{"formula": "KMnCl2F", "sg": "P4/mmm", "xc": "r2SCAN+U", "field gradient Vzz (F) [×10²¹ V/m²]": 8.74, "field gradient's asymmetry (F)": 0.00}